K2SrOs2O7 in I4/mmm, no. 139; r²SCAN; average volume per atom 13.6 Å³/atom
RbScTiO4 in P21/m; r2SCAN+rVV10; average volume per atom 15.3 Å³/atom
VReTcP in I-4, no. 82; GGA-PBE; average volume per atom 13.5 Å³/atom
ZrIrSi in P-62m, no. 189; r²SCAN; average volume per atom 16.0 Å³/atom
LiOsWO6 in P321, no. 150; HSE; average volume per atom 10.2 Å³/atom
RhBiPo in P2_13, no. 198; r2SCAN+rVV10; average volume per atom 24.6 Å³/atom
NaOsO3 in P2_1/m, no. 11, no spin; r²SCAN; average volume per atom 10.8 Å³/atom
TbCuAl in Imma; r²SCAN; average volume per atom 18.3 Å³/atom
Tl2V2Cl5F in P4/mmm, no. 123; r2SCAN+U; average volume per atom 23.0 Å³/atom
YZr3Si4 in Pmma, no. 51; r²SCAN; average volume per atom 18.6 Å³/atom
BaAu2Se2 in C2, no. 5; r2SCAN+rVV10; average volume per atom 28.4 Å³/atom
PdRhTe2I2 in C2/m; r2SCAN+rVV10; average volume per atom 29.2 Å³/atom